Calculated properties

Task: estimate the SevenNet-l3i5+D3(BJ) (machine-learned potential) result for Cl1 Cs1 F1 Rb1 [No. 99].
Answer: formation enthalpy -2.39 eV per atom

Q: What does rSCAN give for Al_Ge (site 2 of 3) in C1 Ge3 Si2 [No. 156] (with 16.7% aluminum)?
A: The DOS near E_F (about ±0.4 eV) is 0.138 states/eV per atom.